Computed values

With DFT (LDA), we obtain for Mg6Se5S (space group #189) (remark: doubtful: it includes the strain energy of another functional's geometry) an excess enthalpy over a mechanical mixture of P63/mmc MgSe and P63/mmc MgS of 6.017 meV/atom.